Computed values

HfRhIn₅ (P4/mmm, No. 123) was studied in r2SCAN meta-GGA, where its Hf 5d projected DOS at the Fermi level (states/eV per Hf atom) equals 0.76, its Rh 4d projected DOS at the Fermi level (states/eV per Rh atom) equals 0.36, its In 5s projected DOS at the Fermi level (states/eV per In atom) equals 0.064 and its In 5p projected DOS at the Fermi level (states/eV per In atom) equals 0.17.